formula & space group & system & functional & E_form (EF at midgap) [eV] \\
\hline
BeCdSe2 & Pna2_1, No. 33 & hydrogen at an interstitial site (H_i), in the growth environment that most promotes this defect & r2SCAN with HSE06 band edges & 2.09 \\
GeSb2Te4 & R3m, No. 160 & fluorine-for-tellurium substitution (F_Te), under growth conditions most conducive to the defect, on the 3a site at (0, 0, 0.11) & r2SCAN+rVV10 with HSE06 band edges & 0.84 \\